Calculated properties

[mBEEF] La2AuCu2 (P4/mbm), neutral Cu vacancy, 30-atom cell, from the pure elements (remark: doubtful: it includes the strain energy of another functional's geometry): formation energy = 0.2 eV
[MS-B86bl] tetragonal RuCuAl3 (I4mm, tetragonal), neutral antisite Ru on the Cu sublattice (Ru(Cu)), 25-site supercell, all Δμ = 0 relative to the elemental phases (remark: doubtful: it includes the strain energy of another functional's geometry): formation energy = -1.6 eV
[WC] triclinic Cd5ZnSe6 (P1, triclinic), neutral Se vacancy defect (Vac(Se)) (site 4 of 6), 24-site supercell, all Δμ = 0 relative to the elemental phases (remark: doubtful: it includes the strain energy of another functional's geometry): formation energy = 3.0 eV
[HSE] tetragonal ScCo2NiC (P4/mmm, tetragonal), neutral antisite Co on the Sc sublattice (Co(Sc)), 30-site supercell, all Δμ = 0 relative to the elemental phases (remark: doubtful: it includes the strain energy of another functional's geometry): formation energy = -4.5 eV
[r2SCAN+rVV10] orthorhombic PtNi5Al6 (Cmmm, orthorhombic), neutral interstitial C (C(i)), 36-site supercell, all Δμ = 0 relative to the elemental phases: formation energy = 2.8 eV
[r2SCAN+D3(BJ)-ATM] tetragonal ordered Zr0.25Ti0.75O2 (P-4m2, tetragonal), neutral Ti self-interstitial (Ti(i)), 48-site supercell, all Δμ = 0 relative to the elemental phases (remark: doubtful): formation energy = 0.0 eV
[r²SCAN] tetragonal CsMg4PAs2 (P4/mmm, tetragonal), neutral P self-interstitial (P(i)), 32-site supercell, all Δμ = 0 relative to the elemental phases: formation energy = 2.1 eV
[r²SCAN] tetragonal MnNi14Sn (P4/mmm, tetragonal), neutral Ni vacancy defect (Vac(Ni)) (site 2 of 5), 32-site supercell, all Δμ = 0 relative to the elemental phases (remark: doubtful): formation energy = 1.5 eV
[r2SCAN+D3(BJ)] MgCdZn4S6 (P3m1), neutral Mg-on-Zn antisite (site 3 of 4), 36-atom cell, from the pure elements (remark: doubtful: it includes the strain energy of another functional's geometry): formation energy = -1.4 eV
[r2SCAN+SOC] orthorhombic Hf3GaN (Cmcm, orthorhombic), neutral N vacancy defect (Vac(N)), 30-site supercell, all Δμ = 0 relative to the elemental phases (remark: doubtful: it includes the strain energy of another functional's geometry): formation energy = 4.6 eV
[HSE06+D3(BJ)] Pt5S4Se6 (P-3m1), neutral Pt vacancy (site 3 of 3), 60-atom cell, from the pure elements (remark: doubtful: it includes the strain energy of another functional's geometry): formation energy = 5.3 eV
[GGA-PBEsol] tetragonal HfZrN2O (I4mm, tetragonal), neutral interstitial H (H(i)), 25-site supercell, all Δμ = 0 relative to the elemental phases: formation energy = 1.4 eV
[r2SCAN+D4+SOC] monoclinic Ga3AlAs2Sb2 (C2, monoclinic), neutral Ga vacancy defect (Vac(Ga)) (site 2 of 2), 32-site supercell, all Δμ = 0 relative to the elemental phases (remark: doubtful: it includes the strain energy of another functional's geometry): formation energy = 2.9 eV
[HSE] monoclinic GdBiO3 (Cm, monoclinic), neutral O vacancy defect (Vac(O)) (site 4 of 4), 30-site supercell, all Δμ = 0 relative to the elemental phases (remark: doubtful: it includes the strain energy of another functional's geometry): formation energy = 3.9 eV
[GGA-PBEsol] orthorhombic Rb2GeAs2 (Ibam, orthorhombic), neutral Rb vacancy defect (Vac(Rb)), 30-site supercell, all Δμ = 0 relative to the elemental phases: formation energy = 1.9 eV
[AM05] Sn2Si3 (I-4m2), neutral Si vacancy (site 3 of 3), 30-atom cell, Si-rich (remark: doubtful: it includes the strain energy of another functional's geometry): formation energy = 1.6 eV
[optB88-vdW] trigonal GaAl5As2Sb4 (P3m1, trigonal), neutral antisite As on the Sb sublattice (As(Sb)) (site 4 of 4), 48-site supercell, all Δμ = 0 relative to the elemental phases (remark: doubtful: it includes the strain energy of another functional's geometry): formation energy = -0.7 eV
[r²SCAN] rhombohedral Ti4NbCN4 (R-3m, rhombohedral), neutral Ti vacancy defect (Vac(Ti)) (next to 3 C and 3 N), 40-site supercell, all Δμ = 0 relative to the elemental phases: formation energy = 5.3 eV
[r2SCAN+rVV10] monoclinic Ni2Al9 (P2_1/c, monoclinic), neutral antisite Al on the Ni sublattice (Al(Ni)), 44-atom host supercell, Al-rich regime: formation energy = 1.4 eV
[PET-MAD-S 1.6 (machine-learned potential)] cubic Ti2NbSn (Fm-3m, cubic), neutral Nb vacancy defect (Vac(Nb)), 32-site supercell, all Δμ = 0 relative to the elemental phases: formation energy = 1.0 eV
[GGA-PBEsol] rock-salt potassium hydride, neutral H vacancy defect (Vac(H)), 32-atom host supercell, K-rich regime: formation energy = 0.6 eV
[SG4] monoclinic YPd4Zn8 (C2/m, monoclinic), neutral Zn vacancy defect (Vac(Zn)) (site 2 of 4), 26-site supercell, all Δμ = 0 relative to the elemental phases (remark: doubtful: it includes the strain energy of another functional's geometry): formation energy = 1.3 eV
[PET-OMat-S (machine-learned potential)] monoclinic AgCrTiS4 (P2/m, monoclinic), neutral Ti vacancy defect (Vac(Ti)), 28-site supercell, all Δμ = 0 relative to the elemental phases: formation energy = 5.2 eV
[PET-OMat-S (machine-learned potential)] FePt2Ni (P4mm), neutral Fe vacancy, 32-atom cell, from the pure elements: formation energy = 1.7 eV